Calculated properties

When the (001) surface of Pb3Sn in P-4m2, No. 115 is calculated with r2SCAN+rVV10, the surface energy is 0.40 J/m2. We ran r2SCAN on a neutral vacant S site (VS) in orthorhombic palladium disulfide in Pbca, No. 61 and found that its change of the net moment by a vacancy is 0.00 μB.